Computed values

compound & symmetry & system & functional & remark & result \\
\hline
unmodified iridium (111) & - & ordered monolayer of the thiol C7H8S (R-SH → RS* + ½ H2, R = benzyl), grafting density 3.93 molecules/nm², 2 per simulation cell & rev-vdW-DF2 & - & average number of bonds anchoring the adsorbate to the surface 3 per molecule; mean d(S_mol–Ir_surf) 2.53 angstrom \\
amorphous Si3N4 with 4.3 NH2 and 4.3 NH per nm² & - & etch step (*N)3SiF + HCl(g) → (*N)2SiClF + *NH (HCl breaking the Si-N back bond), at the Si that starts bonded to F at 1.60, N at 1.73, N at 1.76 and N at 1.78 Å, whose 1.73 Å bond breaks, 1.16 nm² cell & r²SCAN+rVV10 & one patch of a glass that a learned potential made; one site of one small amorphous model; the surface is metastable, as it has a lower form & ΔZPE (separated reactants → TS) 0.14 eV \\
β-ZrF₄(100) with one additional formula unit of ZrF₄ & - & reaction Zr(NMe3)2* + 4 F* → ZrF4(NMe3)2(g) at the added Zr atom (originally bonded to 6 F), cell area 1.54 nm² & RPBE//r²SCAN+rVV10 & not checked against measurements & ΔE_des of the etch product -0.47 eV \\
Ta₂N & P3̄1m & V_Ta–C complex & r²SCAN & not checked against measurements; the lowest interstitial has a host atom off its site, which may take a high barrier to reach; in the undisturbed crystal it would dissolve less, bind to vacancies more strongly and perhaps move faster & log₁₀ cv for 50% C trapping at 100 °C (cv in vacancies per host atom) -2.8; log₁₀ cv for 50% C trapping at 400 °C (cv in vacancies per host atom) -1.6; log₁₀ cv for 50% C trapping at 800 °C (cv in vacancies per host atom) -1.1 \\
amorphous Ga-Zn-O with Ga:Zn = 1:5 & - & Zn atom (bonded to 4 O at 1.92 to 2.08 Å) (the lower in coupling of 2 such), quenched structure 6, no defects & r²SCAN with semicore states & such values missed their lab check; a learned potential made the glass & zinc-67 quadrupolar coupling C_Q 24.1 MHz \\
m-HfO₂ & - & W in an interstitial position (Wᵢ), spin state with total moment 1 μB for defect charge +1 and 0 μB for defect charge 0 & r²SCAN & the spin is unsure & generalised configuration coordinate offset ΔQ between the +1 and 0 charge states 2.75 amu^½ Å; max. atomic displacement, +1/0 0.15 angstrom \\
p(2×2)-reconstructed clean Si(100) with buckled dimers & - & one impact of a neutral 75 eV Ar atom, normal incidence, impact line 1.79 Å from a top Si atom and 0.84 Å from another Si atom 1.4 Å below the top, slab at 0 K & RPBE on r²SCAN geometries & not checked against measurements; the slab is thin for this impact; not converged with the k-mesh; one trajectory, not a mean & energy of the relaxed post-impact slab and all outgoing species at rest, relative to the initial slab plus the isolated projectile 11.10 eV \\
MgZnO2 (Pmc21) with Mo on 6.25% of the Mg sites (1.3×10²¹ cm⁻³) & - & ordered alloy, periodic array of neutral dopants, at the undoped r2SCAN lattice, site symmetry 1, no spin-orbit coupling & r²SCAN & not checked against measurements; another form is close in energy, and other methods may prefer it & centroid of the minority-spin Mo d resonance in the conduction band, measured from the valence band maximum 4.91 eV; bottom of the minority-spin Mo d level in the conduction band above the valence band edge 4.42 eV; upper edge of the minority-spin molybdenum d level in the conduction band above the valence-band maximum 6.13 eV; filling fraction of the minority-spin Mo d level resonant with the conduction band 0.0 %; percentage of the minority-spin Mo d level in the conduction band residing on the Mo atom 63 % \\
α-cristobalite SiO2(101) with 4.9 single silanols per nm² & - & reaction Mg-O-H* + AlMe3 → Mg-O-AlMe2* + CH4 (next cycle's ligand exchange; following O-H* + MgCp2 → O-Mg(C5H5)* + CpH and then O-Mg(C5H5)* + H2O → O-Mg(OH)* + CpH; the grafted Mg is bonded to two O and one OH of the surface), 1.63 nm² cell & r²SCAN+rVV10 & the reference surface relaxed to a lower form; the starting fragment isn't quite the equation's; the surface rearranged as it relaxed & ΔZPE (separated reactants → transition state) -0.10 eV; zero-point contribution to the reaction energy, with reactants and products each at infinite separation -0.03 eV \\
MgO & - & Co at the Mg position (CoMg), charge +1, atom: O with 1 Co at 1.99 Å and 5 Mg at 2.10 to 2.25 Å, 2.0 Å from the defect & PBEsol ΔSCF on r²SCAN geometries & such values missed their lab check; the ground state's spin is unsure & O 1s BE shift vs. pristine crystal 0.61 eV \\
V_Si near the SiO₂/Si₀.₅Ge₀.₅(001) interface (Si₀.₅Ge₀.₅ pseudomorphic to Si) & - & 4.9 Å into Si₀.₅Ge₀.₅ from interface no. 1, site having 2 Ge and 2 Si atoms as bonding partners & HISS & one site in one model; one charge is only metastable; a nearby site is lower; a lower state of another sort isn't counted; a broken-symmetry spin state; the same calculation in HSE06 missed its lab check & thermodynamic charge-state transition energy (+1/0) from the valence band top of Si₀.₅Ge₀.₅ -0.26 eV \\
solid Y(bipy)(C6H9O2)3 (C6H9O2 has SMILES CCC(=O)C=C(C)[O-]) & - & molecular crystal, sp. gr. P21/c, Z(primitive) = 4, assumed isotypic with the Er analogue & rev-vdW-DF2 & - & dens. 1.428 g/cm^3; lattice constant along the unique axis 22.972 angstrom \\
amorphous In-Ga-Zn-O (In:Ga:Zn = 2:1:1) & - & In atom (bonded to 5 O; 3.11 Å from the defect) at an O vacancy with one H 2.6 Å away (charge -1; as H on metal; the missing O was bonded to 3 In; the metals nearest to the vacant site are In at 1.7 Å, In at 1.8 Å, In at 2.3 Å, In at 3.1 Å and Ga at 3.4 Å) & LAK on r²SCAN geometries & such values missed their lab check, which had only other elements; a learned potential made the glass; it may ionize in a larger cell; metals trap two of the electrons, and in HSE06 such forms are almost never as stable as charge +1; the sign means little, as η is near 1 & QCC C_Q for In-115 -185 MHz \\
amorphous In-Ga-O with In:Ga = 1:5 & - & Ga atom (bonded to 4 O; 2.33 Å from the defect) at an O vacancy with two H 3.9 and 4.1 Å away (charge 0; as two H on metals; the missing O was bonded to 3 Ga; the metals nearest to the vacant site are Ga at 2.1 Å, Ga at 2.1 Å, Ga at 2.8 Å, Ga at 2.9 Å and Ga at 2.9 Å) & r²SCAN & such values missed their lab check; a learned potential made the glass; includes a lasting rearrangement of the glass; the sign means little, as η is near 1 & NQCC C_Q for Ga-71 -22.7 MHz; EFG asymmetry parameter η 0.91 \\
bare GaSb(110) surface & - & reaction Zn(C2H5)2(g) → ZnC2H5* + C2H5* (dissociative adsorption; ZnC2H5 goes to the Sb atom and C2H5 to the Ga atom) at two bonded surface atoms (bare Ga and bare Sb), surface supercell of 1.58 nm² & r²SCAN+rVV10 & - & Zn-Sb internuclear distance across the new bond in the optimized product structure 2.52 angstrom; C-Ga internuclear distance across the new bond in the optimized product structure 2.00 angstrom \\
amorphous In-Zn-O with In:Zn = 1:2 & - & Zn atom (bonded to 4 O; 3.76 Å from the defect) at an O vacancy (charge +2; the missing O was bonded to 1 In and 3 Zn; nearest metals Zn at 1.8 Å, In at 2.5 Å, Zn at 2.5 Å, Zn at 2.6 Å and In at 3.3 Å) & r²SCAN & not checked against measurements; a learned potential made the glass; includes a lasting rearrangement of the glass; without the cell's charged background, about 0.2 eV higher per unit of positive charge; with the core hole its sign may differ & initial-state contribution to the Zn 1s binding energy shift from the average over Zn atoms in the defect-free film -0.31 eV; defect-induced initial-state shift in the Zn 1s binding energy of the same atom -0.08 eV \\
dimerized Si₀.₅Ge₀.₅(100) with OH at the Si end and H at the Ge end of each dimer, on alternating sides of the row & - & etch step (*Ge)2(*GeH)Si(OH) + HF(g) + H2O(g) → (*Ge)2SiF(OH) + *GeH2 + H2O(g) (HF breaking the Si-Ge dimer bond, with H2O as the proton's relay), site: Si, initial bonds: O 1.66 Å, Ge 2.39 Å, Ge 2.39 Å, Ge 2.46 Å, bond broken: 2.46 Å, cell area: 1.22 nm² & r²SCAN+rVV10 & one random arrangement of the alloy & ZPE correction to the activation energy from the adsorbed state 0.02 eV; ΔZPE (separated reactants → TS) 0.19 eV; zero-point energy correction to the co-adsorption energy of the two reactant molecules 0.17 eV; ZPE contribution to the overall reaction energy (reactants and products both separated) 0.02 eV \\
amorphous Ga2O3 & - & O atom (bonded to 3 Ga; 2.97 Å from the defect) at an O vacancy (charge +2; the missing O was bonded to 3 Ga; nearest metals Ga at 2.0 Å, Ga at 2.2 Å, Ga at 2.6 Å, Ga at 3.1 Å and Ga at 3.4 Å) & LAK on r²SCAN geometries & such values missed their lab check; a learned potential made the glass & ¹⁷O quadrupolar coupling constant C_Q 4.34 MHz \\
AlN & - & pair made of Zr at the Al position and Zr at the Al position (ZrAl–ZrAl), charge -1, spin 1/2, about Cs symmetry, nucleus: Zr with 5 N at 2.11 to 2.62 Å, part of the defect and with the most spin & DD-PBE0 on HSE06 geometries & hardly checked against measurements for such a metal; the orbital term is left out, and may be large; the isotropic part lacks core polarization & axial hyperfine parameter b of ⁹¹Zr (defined by A∥ = a + 2b) 8.95 MHz \\
hydroxylated bixbyite In2O3(111), with 3.4 bridging OH per nm² & - & C atom (in C4H13N2Si; bonded to 3 H and N; one of 4 alike) of the adsorbed product of the step O-H* + SiH(NMe2)3 → O-SiH(NMe2)2* + HNMe2, coverage 0.56 per nm² & r²SCAN ΔSCF on r²SCAN+rVV10 geometries & not checked against measurements; the product may have lower forms & EB(C 1s) − EB(C 1s, C bonded to 3 H and N in gas-phase SiH(NMe2)3) -0.99 eV; C 1s core-level shift in the initial-state approximation, referenced to C bonded to 3 H and N in gaseous HSi(NMe2)3 0.19 eV; final-state component of the C 1s XPS shift relative to C with 3 H and N neighbors in gaseous tris(dimethylamino)silane -1.18 eV \\
ordered GeSe₀.₂₅S₀.₇₅ & P1̄ & Ir at the Ge position (IrGe), ordered alloy, Wyckoff site 2i with 2 S and 1 Se neighbors at an average distance of 2.48 Å, chemical potentials of the pure elements & HSE06 & a hybrid suits this metal reservoir poorly; not checked against measurements & E_f(q = -3, EF = E_VBM) 3.90 eV \\
amorphous In-Ga-Zn-O (In:Ga:Zn = 1:1:4) & - & Zn atom (bonded to 4 O; 3.23 Å from the defect) at an O vacancy holding one H (charge -1; as H on metal; the missing O was bonded to 1 In and 2 Zn; nearest metals Zn at 1.6 Å, Zn at 1.8 Å, In at 1.8 Å, In at 2.8 Å and Zn at 2.8 Å) & r²SCAN & such values missed their lab check; a learned potential made the glass; metals trap two of the electrons, and in HSE06 such forms are almost never as stable as charge +1; the sign means little, as η is near 1 & zinc-67 quadrupolar coupling C_Q 19.7 MHz; EFG asymmetry parameter η 0.99 \\
reaction Si3H8* → SiH3SiHSiH3* + H* on Si-terminated IrSi(011) (axes b < a < c) precovered with 2.5 CH2CHCH2 per nm² & - & A = 1.57 nm² & r²SCAN+rVV10//rev-vdW-DF2 & not checked against measurements; it may split as it lands; the layer rearranges into a higher form than its reference, and a lower one may exist; an adsorbate has partly split & energy of reaction with all species adsorbed separately -1.70 eV \\
the gas-phase dissociative ionization e⁻ + LaH(NEtMe)2 → La(NEtMe)2 + H⁺ + 2 e⁻ & - & - & PBE0-D3(BJ)//ωB97X-D3(BJ) & not checked against measurements & Eth (thermochemical, 0 K) 16.45 eV \\
amorphous In-Zn-O with In:Zn = 2:1 & - & Zn atom (neighbours O at 1.97, 2.00 and 2.03 Å; H at 1.62 Å; nearest metal Zn at 2.70 Å; 1.62 Å from the defect) at an O vacancy holding one H (charge -1; as H on metal; the missing O was bonded to 2 In and 2 Zn; nearest metals Zn at 2.1 Å, Zn at 2.2 Å, In at 2.5 Å, In at 2.5 Å and In at 3.2 Å) & HSE06 ΔSCF on r²SCAN geometries & not checked against measurements; a learned potential made the glass; the structure isn't a minimum in HSE06; it may ionize in a larger cell; metals trap two of the electrons, and in HSE06 such forms are almost never as stable as charge +1; includes a lasting rearrangement of the glass; without the cell's charged background, about 0.2 eV higher per unit of positive charge & Zn 2p chemical shift in binding energy, referenced to the average of all Zn sites in the defect-free film 0.41 eV \\
reaction Ru(CH2CHCH2)2(cod)* → Ru(CH2CHCH2)(CH2CCH2)(cod)* + H* on Ru(0001) precovered with 7.5 O per nm² & - & 1.59 nm² cell, cod: 1,5-cyclooctadiene & rev-vdW-DF2 & this method missed its lab check on clean surfaces' barriers; it binds differently on the clean surface & transition-state energy relative to that on the clean surface, both referenced to the gas phase 0.59 eV \\
pristine α-Al₂O₃(0001) & - & surface Al atom (bonded to 3 O, and to N of the adsorbate; 0.6 Å above the adsorbate-free surface's top heavy atom) beside the adsorbed product of the step NH3 → NH2* + H* (NH3 dissociates at a bond to H), 0.73 nm⁻² coverage & r²SCAN on r²SCAN+rVV10 geometries & the product may have lower forms & ground-state partial charge on Al from Bader analysis 2.47 e; final-state Bader charge of Al, including the core-hole charge 2.94 e \\
the reaction 5 Ti(CH3)Cl3(g) + 27 SiHCl3(g) → Ti5Si3(s) + 24 SiCl4(g) + 11 H2(g) + 5 CH4(g) & - & - & rev-vdW-DF2 & this method missed its lab check, putting depositions too far uphill & electronic energy of reaction -2.60 eV; Gibbs free energy change at 200 °C for gaseous reactants and products each at 1 bar -3.78 eV; Gibbs free energy change at 300 °C for gaseous reactants and products each at 1 bar -4.02 eV; Gibbs free energy change at 400 °C for gaseous reactants and products each at 1 bar -4.25 eV \\
Hf₂Si₂O₅N₂ glass & - & reaction Hf-N + H2 → Hf-H + H-N of one molecule with one Hf-N bond, cleavage of one 2.01 Å bond chosen for a low-lying transition state, between an attacked Hf bonded to 3 O and 2 N and a leaving N bonded to 4 Hf at 96°, 103° and 151° to the cleaved bond & PBE0-D3(BJ) on r²SCAN+rVV10 geometries & a learned potential made the glass & calculated supercell bandgap at the Γ point prior to insertion of the molecule 4.85 eV; calculated Γ-point band gap of the supercell in the pre-reaction complex 4.87 eV \\
monolayer of WSe2 & - & one impact of a neutral 25 eV Xe atom, incident along the normal, on a line that passes 0.51 Å from Se at the top and 1.48 Å from W 1.7 Å below the top, slab at 0 K & r²SCAN molecular dynamics & not checked against measurements; one trajectory, not a mean & kinetic energy of the scattered Xe 1.96 eV; fraction of incident energy retained by the reflected Xe 7.8 %; angle of emergence of the backscattered Xe from the normal 20 deg; deflection angle of the reflected Xe from its incoming direction 160 deg \\
gaseous TeH(OMe) & - & name: hydrido(methoxo)tellurium & binary-encounter-Bethe (BEB) theory on G0W0 levels//ωB97X-D3(BJ) & not checked against measurements & Maxwellian-averaged ionization rate coefficient at an electron temperature of 2 eV 5.7e-16 m³/s; Maxwellian-averaged ionization rate coefficient at an electron temperature of 3 eV 3.6e-15 m³/s; Maxwellian-averaged ionization rate coefficient at an electron temperature of 5 eV 1.9e-14 m³/s; Maxwellian-averaged ionization rate coefficient at an electron temperature of 10 eV 8.4e-14 m³/s \\
gaseous SnBr2I & - & name: dibromoiodotin & binary-encounter-Bethe (BEB) theory on G0W0 levels//ωB97X-D3(BJ) & this method missed its lab check & total electron ionization (EI) cross-section maximum 18.3 Å² \\